Computed values

[HSE06 hybrid DFT] t-zirconium(IV) oxide, Ge at the Zr position (remark: this charge state isn't settled): closest germanium–oxygen distance, charge state +4 = 1.80 Å, off-center distance of the Ge dopant, charge state +4 = 0.07 Å, closest germanium–oxygen distance, charge state +2 = 1.79 Å, off-center distance of the Ge dopant, charge state +2 = 0.06 Å, closest germanium–oxygen distance, charge state 0 = 1.79 Å, off-center distance of the Ge dopant, charge state 0 = 0.00 Å
[HSE06 hybrid DFT] trigonal lithium metaniobate, Ge at the Nb position (remark: this charge state isn't settled): closest germanium–oxygen distance, charge state +3 = 1.72 Å, off-center distance of the Ge dopant, charge state +3 = 0.77 Å, closest germanium–oxygen distance, charge state -1 = 1.85 Å, off-center distance of the Ge dopant, charge state -1 = 0.03 Å, closest germanium–oxygen distance, charge state -3 = 2.02 Å, off-center distance of the Ge dopant, charge state -3 = 0.09 Å
[r2SCAN meta-GGA] cubic perovskite strontium titanium trioxide, Ge at the Ti position (remark: this charge state isn't settled): closest germanium–oxygen distance, charge state +2 = 1.79 Å, off-center distance of the Ge dopant, charge state +2 = 0.23 Å, closest germanium–oxygen distance, charge state +1 = 1.87 Å, off-center distance of the Ge dopant, charge state +1 = 0.06 Å
[HSE06 hybrid DFT] cubic Sc2O3 in Ia-3, Ge on Sc's site, on the 8a site with 6 O neighbours at a mean 2.12 Å: closest germanium–oxygen distance, charge state +1 = 1.94 Å, off-center distance of the Ge dopant, charge state +1 = 0.00 Å, closest germanium–oxygen distance, charge state -1 = 2.25 Å, off-center distance of the Ge dopant, charge state -1 = 0.01 Å
[HSE06 hybrid DFT] tetragonal lead(II) titanate in P4mm, Ge at the Ti position (remark: this charge state isn't settled): closest germanium–oxygen distance, charge state 0 = 1.75 Å, off-center distance of the Ge dopant, charge state 0 = 0.03 Å, closest germanium–oxygen distance, charge state -2 = 1.88 Å, off-center distance of the Ge dopant, charge state -2 = 0.19 Å
[DD-RSH-CAM] paratellurite (tellurium(IV) oxide), Ge at the Te position: closest germanium–oxygen distance, charge state 0 = 1.71 Å, off-center distance of the Ge dopant, charge state 0 = 0.52 Å, closest germanium–oxygen distance, charge state -2 = 1.89 Å, off-center distance of the Ge dopant, charge state -2 = 0.02 Å
[HSE06 hybrid DFT] ZrSiO4 in I41/amd, Ge on Si's site (remark: this charge state isn't settled): closest germanium–oxygen distance, charge state 0 = 1.72 Å, off-center distance of the Ge dopant, charge state 0 = 0.00 Å, closest germanium–oxygen distance, charge state -2 = 1.92 Å, off-center distance of the Ge dopant, charge state -2 = 0.47 Å
[r2SCAN meta-GGA] hafnium zirconate in P21, Ge at the Zr position, an ordered alloy: closest germanium–oxygen distance, charge state +2 = 1.84 Å, off-center distance of the Ge dopant, charge state +2 = 0.38 Å, closest germanium–oxygen distance, charge state +1 = 1.89 Å, off-center distance of the Ge dopant, charge state +1 = 0.32 Å, closest germanium–oxygen distance, charge state 0 = 1.88 Å, off-center distance of the Ge dopant, charge state 0 = 0.25 Å
[DD-RSH-CAM] YAG (yttrium aluminium garnet), Ge at the Y position: closest germanium–oxygen distance, charge state +1 = 1.92 Å, off-center distance of the Ge dopant, charge state +1 = 0.64 Å, closest germanium–oxygen distance, charge state -1 = 2.32 Å, off-center distance of the Ge dopant, charge state -1 = 0.02 Å
[DD-RSH-CAM] lead zirconate titanate 50/50 in R3m, Ge at the Pb position, on the 3a site with 9 O neighbours at a mean 2.77 Å (remark: this charge state isn't settled): closest germanium–oxygen distance, charge state +2 = 1.78 Å, off-center distance of the Ge dopant, charge state +2 = 1.60 Å, closest germanium–oxygen distance, charge state 0 = 1.92 Å, off-center distance of the Ge dopant, charge state 0 = 0.52 Å
[r2SCAN meta-GGA] ordered inverse spinel dizinc stannate in P4122, Ge at the Sn position: closest germanium–oxygen distance, charge state 0 = 1.89 Å, off-center distance of the Ge dopant, charge state 0 = 0.02 Å